1. gaseous P2⁺, doublet, cation of: diphosphorus: ωB97X-D3(BJ) phosphorus–phosphorus distance 1.945 Å